Simulation summary

DFT-r2SCAN run on SnCsF3 (R3c) finished: static dielectric constant = 6.3
AMSET (r2SCAN's bands fitted to HSE06's, with spin-orbit coupling) run on BiYBr6 (P312), temperature: 300, bands: hse06, carriers: holes, doping: 19 finished: share of polar phonons in the pure crystal's scattering of holes at 300 K = 89 %, rate at which polar phonons scatter holes in the pure crystal at 300 K = 553.3 per ps, Seebeck coefficient with 10¹⁹ holes per cm³ at 300 K by AMSET = 455 μV/K